Computed values

Crystal & System & Method & Remark & O 1s binding energy shift in the initial-state approximation, relative to the O mean in the pristine film [eV] & Initial-state ΔBE(O 1s) vs. the same atom without the defect [eV] \\
\hline
amorphous-phase InGaZnO$_4$ & O atom (bonded to 1 In, 1 Ga and 1 Zn; 3.33 Å from the defect) at interstitial H (charge -1; as a hydroxyl; nearest metals Ga at 2.3 Å, Ga at 2.5 Å, Zn at 2.8 Å, In at 2.9 Å and In at 3.0 Å) & DFT (r2SCAN) & not checked against measurements; a learned potential made the glass; it may ionize in a larger cell; metals trap two of the electrons, and in HSE06 such forms are almost never as stable as charge +1; includes a lasting rearrangement of the glass; without the cell's charged background, about 0.2 eV higher per unit of positive charge; with the core hole its sign may differ & -0.14 & -0.53 \\